PtTl₄ intermetallic (Im3̄m), at p = 2 GPa; r2SCAN; density of states within about 0.2 eV of the Fermi energy 0.586 states/eV per atom